Calculated properties

compound; symmetry; method; result
rubidium potassium tin antimonide RbKSn2Sb2; P3m1, No. 156; r2SCAN+rVV10; distance to the next valence band 0.62 eV
barium titanium oxide BaTi4O6; Pmm2, No. 25; r2SCAN+U; "mean Bader basin volume (Ba) 21.1 Å³; mean Bader basin volume (Ti) 9.9 Å³; mean Bader basin volume (O) 12.3 Å³"
zinc molybdenum nitride Zn3MoN4; Pmn21, No. 31; r²SCAN; "elastic constant (C44) 57.3 GPa; elastic constant (C55) 58.8 GPa; elastic constant (C66) 61.6 GPa"
yttrium bismuth ruthenium oxide YBiRuO6; P-31c, No. 163; r²SCAN; "quadrupole coupling size (O) 5.13 MHz; highest NQR line (O) 1.46 MHz"
Er3B5O12; Pmna, No. 53; r²SCAN; energy of formation -3.21 eV per atom
Ca4Pd2Zn3 intermetallic; C2/m, No. 12; r²SCAN; "colour CIELAB (L*) 86; colour CIELAB (a*) 0.00; colour CIELAB (b*) 9; colour CIELAB (C*) 9"
MgPd2Ag intermetallic; P4/mmm, No. 123; r²SCAN; "interband ε2 (3 eV) 9.4; interband ε2 (5 eV) 4.5"
LaCu9Ag2 intermetallic; R-3m, No. 166; r²SCAN; resistivity times mean free path along worst axis 16.8 ×10⁻¹⁶ Ω m²